First-principles data

* Sr2CaZn6 (P6/mmm, hexagonal): DFT (r2SCAN) hyperbolic bandwidth 0.00 eV, average interband contribution to Im(ε) in the 800–2500 nm range 19